Computed values

Task: estimate the CAM-B3LYP result for Zn$_{3}$Mg$_{2}$S$_{3}$Te$_{2}$ in No. 160 (+2% uniaxial strain along [1-100], other dimensions held) (remark: doubtful: the k-mesh, or the interpolation on it, may be too coarse).
Answer: calculated smallest valence-to-conduction band gap at the same k-point 4.793 eV

Q: What does TM give for Ni$_{2}$CuMo in No. 139 (on the lattice of MoPtNi2)?
A: The net spin moment is 0.21 μB per atom.